## single cobalt adatom at an A-type step, with its square microfacet, on Pd(111)
r2SCAN+rVV10 results
remark: this method missed its lab check on metal adatoms; the adatom is metastable, as it's lower once it enters or rearranges the surface; the slab's magnetism may be an artefact
E_ad at the lower side of the step edge (isolated-atom reference, negative = stable): -4.638 eV

## single gold adatom at an A-type step, with its square microfacet, on Ti(0001)
PBEsol results
remark: the same calculation in r2SCAN+rVV10 missed its lab check on metal adatoms
E_ad at the lower side of the step edge (isolated-atom reference, negative = stable): -5.110 eV

## Ti/Au(100), single adatom at a close-packed step
RPBE results
remark: the same calculation in r2SCAN+rVV10 missed its lab check on metal adatoms; a lower site may have been missed; the adatom is metastable, as it's lower once it enters or rearranges the surface
E_ad at the lower side of the step edge (isolated-atom reference, negative = stable): -4.267 eV

## a single Sn adatom at an A step (with a square microfacet) of Ir(111)
RPBE results
remark: the same calculation in r2SCAN+rVV10 missed its lab check on metal adatoms
E_ad at the lower side of the step edge (isolated-atom reference, negative = stable): -5.054 eV

## a single Hf adatom at an A step (with a square microfacet) of Os(0001)
PBEsol results
remark: the same calculation in r2SCAN+rVV10 missed its lab check on metal adatoms
E_ad at the lower side of the step edge (isolated-atom reference, negative = stable): -9.180 eV

## a single Mn adatom at an A step (with a square microfacet) of Al(111)
PBEsol results
remark: the same calculation in r2SCAN+rVV10 missed its lab check on metal adatoms; the adatom is metastable, as it's lower once it enters or rearranges the surface
E_ad at the lower side of the step edge (isolated-atom reference, negative = stable): -3.617 eV

## Pt/Ag(100), single adatom at a close-packed step
PBEsol results
remark: the same calculation in r2SCAN+rVV10 missed its lab check on metal adatoms; the adatom is metastable, as it's lower once it enters or rearranges the surface
E_ad at the lower side of the step edge (isolated-atom reference, negative = stable): -5.316 eV